Simulation summary

HgReO4 (mercurous perrhenate) [P21/c] by r²SCAN+rVV10 → formation energy -1.43 eV/atom
KScSeS [P2/m] by r²SCAN+rVV10 → formation energy -1.96 eV/atom
Sn2SeS [Pmn21] by HSE06+D3 → formation energy -0.52 eV/atom
SrCaNH [R3m] by r²SCAN → formation energy -0.84 eV/atom
Sn2(PO4)(OH) [P1] by r²SCAN+rVV10 → formation energy -1.77 eV/atom
Lu2O2ICl [P4mm] by rev-vdW-DF2 → formation energy -2.94 eV/atom
K2NbVO6 [Amm2] by r²SCAN → formation energy -2.62 eV/atom
Zn2SnS3 [Pnma] by r²SCAN → formation energy -0.79 eV/atom